Crystal, Case, Method, Remark, Thermochemical threshold at 0 K [eV]
F⁺ fragment ion production via e⁻ + SnF₂Br → SnFBr + F⁺ + 2e⁻ in the gas phase, -, r2SCAN-D4//ωB97X-D3(BJ), not checked against measurements, 20.53
the gas-phase dissociative electron attachment e⁻ + GeCpMe3 → GeCpMe2 + CH3⁻, -, B2GP-PLYP-D3(BJ)//ωB97X-D3(BJ), not checked against measurements, 3.42
gas-phase negative ion formation via e⁻ + WF₂(NH₂) → WF(NH₂) + F⁻, -, B2GP-PLYP-D3(BJ)//ωB97X-D3(BJ), not checked against measurements; a ground state's spin is unsure, 2.42
gas-phase ion-pair formation e⁻ + GeEtCl3 → GeCl3⁻ + C2H5⁺ + e⁻, -, B2GP-PLYP-D3(BJ)//ωB97X-D3(BJ), not checked against measurements, 7.54
gas-phase DEA reaction SiFClBrI + e⁻ → SiFClBr⁻ + I, -, r2SCAN-D4//ωB97X-D3(BJ), not checked against measurements, 0.37
I⁺ fragment ion production via e⁻ + MgI₂ → MgI + I⁺ + 2e⁻ in the gas phase, -, r2SCAN-D4//ωB97X-D3(BJ), not checked against measurements, 13.72
gas-phase dissociative ionization e⁻ + HNiPr2 → NHiPr⁺ (rearranged) + iPr + 2 e⁻, parent molecule: diisopropylamine, PBE0-D3(BJ)//ωB97X-D3(BJ), -, 8.07
gas-phase negative ion formation via e⁻ + SiH₃OO → SiH₃O + O⁻, parent molecule: silylperoxyl radical, r2SCAN-D4//ωB97X-D3(BJ), not checked against measurements, 1.22
gas-phase ion-pair formation e⁻ + iBu → C3H6⁺ + CH3⁻ + e⁻, parent molecule: isobutyl radical, ωB97M-V//ωB97X-D3(BJ), not checked against measurements, 10.31
CFBr⁺ formation from gas-phase CF₂Br (e⁻ + CF₂Br → CFBr⁺ + F + 2e⁻), -, ωB97M-V//ωB97X-D3(BJ), not checked against measurements, 13.83
the gas-phase dissociative electron attachment e⁻ + SeH(vinyl) → SeH⁻ + C2H3, -, B2GP-PLYP-D3(BJ)//ωB97X-D3(BJ), not checked against measurements, 1.01
the gas-phase dissociative electron attachment e⁻ + ZrCl3(OAc) → ZrCl2(OAc)⁻ + Cl, -, PBE0-D3(BJ)//ωB97X-D3(BJ), not checked against measurements; a ground state's spin is unsure, 3.82
gas-phase dissociative ionization e⁻ + C6H5Cl → Ph + Cl⁺ + 2 e⁻, parent molecule: chlorobenzene, B2GP-PLYP-D3(BJ)//ωB97X-D3(BJ), this method's mean absolute error is over its lab check's limit, 17.02
gas-phase ion-pair formation e⁻ + PtMe2(cod) → PtMe2⁻ + cod⁺ + e⁻, "cod: 1,5-cyclooctadiene", r2SCAN-D4//ωB97X-D3(BJ), not checked against measurements, 10.02
"e + AlS → Al+ + S- + e (ion-pair production, gas phase)", -, ωB97M-V//ωB97X-D3(BJ), "not checked against measurements; unsure, as CCSD(T) disagrees", 7.69
gas-phase ion-pair formation e⁻ + furan → C4H3O⁺ (SMILES [c]1ccoc1) + H⁻ + e⁻, -, ωB97M-V//ωB97X-D3(BJ), not checked against measurements, 13.27
the gas-phase ion-pair formation e⁻ + MeSO3H → SO2(OH)⁻ + CH3⁺ + e⁻, parent molecule: methanesulfonic acid, r2SCAN-D4//ωB97X-D3(BJ), not checked against measurements, 10.12
gas-phase dissociative electron attachment e⁻ + SiF3(StBu) → SiF2(StBu) + F⁻, -, B2GP-PLYP-D3(BJ)//ωB97X-D3(BJ), not checked against measurements, 3.45
gas-phase EI fragmentation AsH₂(SiH₃) + e⁻ → [AsH(SiH₃)]⁺ (rearrangement ion) + H + 2e⁻, -, B2GP-PLYP-D3(BJ)//ωB97X-D3(BJ), not checked against measurements, 11.03
gas-phase dissociative electron attachment e⁻ + ZrCl2(OEt) → ZrCl(OEt) + Cl⁻, -, B2GP-PLYP-D3(BJ)//ωB97X-D3(BJ), not checked against measurements; a ground state's spin is unsure, 1.91
gas-phase dissociative electron attachment e⁻ + LaCl2(NEtMe) → LaCl2 + NEtMe⁻, -, r2SCAN-D4//ωB97X-D3(BJ), not checked against measurements, 3.04
gas-phase dissociative ionization e⁻ + GaCl2(dmp) → GaCl(dmp) + Cl⁺ + 2 e⁻, dmp: 3-dimethylaminopropyl, r2SCAN-D4//ωB97X-D3(BJ), not checked against measurements, 17.63
the gas-phase dissociative ionization e⁻ + GaH2(NHMe) → GaH(NHMe)⁺ + H + 2 e⁻, -, PBE0-D3(BJ)//ωB97X-D3(BJ), not checked against measurements, 10.02
gas-phase ion-pair formation e⁻ + TiF(NMe2) → TiF⁺ + NMe2⁻ + e⁻, -, B2GP-PLYP-D3(BJ)//ωB97X-D3(BJ), not checked against measurements, 10.03
gas-phase dissociative electron attachment e⁻ + Ir(MeCp)2 → Ir(MeCp) + MeCp⁻, -, B2GP-PLYP-D3(BJ)//ωB97X-D3(BJ), not checked against measurements, 3.32
YCl₂(CO)⁺ formation from gas-phase YCl₃(CO) (e⁻ + YCl₃(CO) → YCl₂(CO)⁺ + Cl + 2e⁻), -, B2GP-PLYP-D3(BJ)//ωB97X-D3(BJ), not checked against measurements, 11.61
"e + AuCl(NH₃) → NH₃ + AuCl+ + 2e (dissociative ionization, gas phase)", -, ωB97M-V//ωB97X-D3(BJ), not checked against measurements, 12.18
capture of a free electron by vapor-phase AuCl(PF₃) with dissociation to AuCl⁻ + PF₃, -, ωB97M-V//ωB97X-D3(BJ), not checked against measurements, 0.17
the gas-phase dissociative ionization e⁻ + LaCp2 → LaCp + Cp⁺ + 2 e⁻, -, ωB97M-V//ωB97X-D3(BJ), not checked against measurements; a ground state's spin is unsure; spin-contaminated, 12.57
the gas-phase dissociative electron attachment e⁻ + ScHCl2 → ScHCl⁻ + Cl, -, PBE0-D3(BJ)//ωB97X-D3(BJ), not checked against measurements, 4.11
the gas-phase dissociative electron attachment e⁻ + SiH2(OH2) → SiH(OH2) + H⁻, -, r2SCAN-D4//ωB97X-D3(BJ), not checked against measurements, 2.47
gas-phase ion-pair formation e⁻ + Si(O)Me → SiMe⁺ + O⁻ + e⁻, -, r2SCAN-D4//ωB97X-D3(BJ), not checked against measurements, 12.00